Simulation summary

Crystal & Symmetry & System & Theory & Remark & Result & lab value \\
\hline
MnP-type FeP & Pnma & - & r2SCAN meta-GGA & - & net moment 0.00 μB per atom & - \\
La$_{3}$Sc$_{2}$Sn$_{3}$ & P6$_{3}$/mcm, hexagonal & - & r2SCAN+rVV10 & - & volume 29.5 Å³ per atom & - \\
HgMn$_{4}$O$_{24}$Te$_{4}$Y$_{2}$ & P-1, triclinic & - & r2SCAN+U & - & shear modulus 36 GPa; Young's modulus 98 GPa & - \\
YRu2Zn20 & Fd-3m & - & r2SCAN meta-GGA & - & net moment 0.00 μB per atom & - \\
F$_{5}$H$_{4}$NO$_{2}$Zn$_{4}$ & Pm, monoclinic & - & HSE06 hybrid DFT & - & net moment 0.00 μB per atom & - \\
MgSe$_{5}$Sn$_{2}$ & P2/c, monoclinic & - & r2SCAN+rVV10 & - & volume 25.5 Å³ per atom & - \\
Mg$_{7}$Ni$_{4}$O$_{16}$V$_{3}$ & P2/m, monoclinic & - & HSE06 hybrid DFT & the magnetic order is undecided & net moment 0.10 μB per atom & - \\
AsBi$_{2}$S$_{2}$ & C2/m, monoclinic & - & rev-vdW-DF2 & - & volume 25.8 Å³ per atom & - \\
Mg$_{5}$Tl$_{3}$ & P6$_{3}$/mcm, hexagonal & - & r2SCAN meta-GGA & - & energy of formation -0.03 eV per atom & - \\
BaGe$_{2}$O$_{3}$ & R32, rhombohedral & - & r2SCAN meta-GGA & - & energy of formation -1.83 eV per atom & - \\
vanadium dioxide & C2/m, monoclinic & - & r2SCAN meta-GGA & - & density 3.79 g/cm³; energy above competing phases 40 meV/atom; cohesive energy 6.05 eV/atom; states at Fermi level 0.16 per eV per atom & VO2 (P21/c): density = 4.65 g/cm³; VO2 (monoclinic, P21/c): cohesive energy = 5.9241 eV per atom (0 K) \\
CaPbTe$_{2}$ & I4$_{1}$/amd, tetragonal & neutral tellurium vacancy, Te-rich & r2SCAN+rVV10 & - & defect formation energy 3.27 eV & - \\
AgK$_{2}$NbS$_{4}$ & Fddd, orthorhombic & - & r2SCAN+rVV10 & - & electrons' distance to the next band at their edge 0.10 eV; holes' least distance to the next band, among the states near their edge 0.41 eV; hole mass in the lightest direction 0.93 mₑ; hole mass in the heaviest direction 4.31 mₑ; distance from the holes' edge to the other spin's 0.00 eV; holes' distance to the next band at their edge 0.52 eV & - \\
MnO$_{4}$Ti & Cmmm, orthorhombic & - & HSE06 hybrid DFT & - & net moment 0.00 μB per atom & - \\
(0001)-oriented As$_{2}$CaSn$_{2}$ surface & R-3m, rhombohedral & - & r2SCAN+rVV10 & - & surface energy 0.34 J/m² & - \\
YZnAsS & P3m1 & - & HSE06 hybrid DFT & - & net moment 0.00 μB per atom & - \\